compound; space group; system; method; remark; result
Si-C scission of SiF₃-CH₂OH by undissociated HF in water, modelling a low-k film before or after plasma exposure; -; explicit solvation by 3 further H2O, 1 mol dm⁻³ etchant, by an associative mechanism; LC-ωPBE-D3(BJ)/SMD//B3LYP-D4; this method missed its lab check; "maximum Gibbs energy rise from the reactants or any minimum to a later transition state at 25 °C 125.8 kJ mol⁻¹; per-bond log10 TST rate (rate in s⁻¹) for 1 M etchant at T = 25 °C -9.2"
six-coordinate site of α-AlF₃(011̄2); -; "ligand transfer F* + Al(CH3)3 → CH3* + AlF(CH3)2, which hands CH3 to a top Al atom (originally bonded to 6 F; already with 1 CH3 in place of as many F), A = 1.92 nm² per surface cell"; HSE06-D3(BJ)//r2SCAN+rVV10; "not checked against measurements; the ligand ends on another atom"; ΔE_rxn (separated reactants → separated products) 0.76 eV
Cu₃Sn; Pmmn; decohesion between adjacent (100) planes, D0a structure, axes b < c < a, with a stepped cut in a cell of 4.28 × 9.56 Å; RPBE on rescaled r2SCAN geometries; not checked against measurements; work of cleavage into two relaxed surfaces with the energetically most favourable structure found at the r2SCAN level 1.56 J/m2
reaction Ru(cymene)(chd)* → Ru(chd)* + cymene* on Ru(0001) precovered with 5.0 O per nm²; -; 1.59 nm² cell, chd: 1,3-cyclohexadiene, cymene: p-cymene; harmonic transition-state theory on optB88-vdW//rev-vdW-DF2; "the same calculation in rev-vdW-DF2 missed its lab check on clean surfaces' barriers; any barrier to entering the layer is left out; DFT didn't follow the whole path; may be too fast, as any rise to the separated fragments isn't counted"; log10 of the reactive sticking coefficient at 300 °C, neglecting site blocking by the layer -1.8
gaseous Mo(NCMe)2; -; name: bis(acetonitrile)molybdenum; ωB97M-V//ωB97X-D3(BJ); -; "Mo 4d character of the orbital vacated on vertical ionization 64 %; Mo 5s character of the orbital vacated on vertical ionization 18 %; C 2p character of the orbital vacated on vertical ionization 10 %; N 2p character of the orbital vacated on vertical ionization 4 %; √⟨r²⟩ of the orbital emptied upon vertical ionization 1.5 Å"
GaN; -; P on the N site complexed with the F interstitial, spin magnetic moments of 0 and 1 μB in charge states +3 and +2, respectively, metastable in charge state +2; r²SCAN; "it has rearranged away from the named sites; one charge is never the lowest (negative U); this method missed its lab check"; "(3+/2+) triple donor level above the valence band 1.75 eV; (3+/2+) triple donor level below the conduction band 0.61 eV"
otherwise hydrogen-terminated Si(001) 2x1 surface; -; reaction Si3H8(g) → Si3H7* + H* (dissociative adsorption) at neighbouring atoms of two dimers in one row (bare Si and bare Si), lateral cell area of 2.36 nm²; transition-state theory on rev-vdW-DF2//r2SCAN+rVV10; r2SCAN+rVV10 missed its lab check on barriers; "log₁₀ of the rate of crossing the barrier from the gas, per free site, in s⁻¹, at p = 1 Torr and T = 600 °C 3.7; log₁₀ of the rate of crossing the barrier from the gas, per free site, in s⁻¹, at p = 1 Torr and T = 800 °C 3.1; log₁₀ of the rate of crossing the barrier from the gas, per free site, in s⁻¹, at p = 1 Torr and T = 1000 °C 2.8; log₁₀ of the first-order rate constant for reaction from the adsorbed state, in s⁻¹, at 400 °C 11.7; log₁₀ of the first-order rate constant for reaction from the adsorbed state, in s⁻¹, at 600 °C 11.9; log₁₀ of the first-order rate constant for reaction from the adsorbed state, in s⁻¹, at 800 °C 12.0"
the reaction SiH3Cl* → SiH2Cl* + H* on Si-terminated Mo3Si(110) precovered with 5.9 I per nm²; -; 1.35 nm² cell; r2SCAN+rVV10//rev-vdW-DF2; "the same calculation in rev-vdW-DF2 missed its lab check on clean surfaces' barriers; the layer rearranges into a higher form than its reference, and a lower one may exist; getting through the layer probably has a higher barrier"; "energy barrier for the surface reaction from the adsorbed initial state 0.73 eV; E_a of the reverse step, with the products adsorbed apart as the reference 0.13 eV; apparent activation energy relative to the gas-phase reactant 0.48 eV"